DFT results

Crystal, Theory, Closest Al(ads)–Rh(surf) contact [Å], Closest H(ads)–Rh(surf) contact [Å], Length of the Al–N bond in the adsorbed state [Å], Length of the C–N bond in the adsorbed state [Å], Length of the Al–H bond in the adsorbed state [Å]
AlH(N(CH3)3) adsorbed on the Rh(111) surface, rev-vdW-DF2, 2.36, 1.64, 2.00, 1.49, 1.99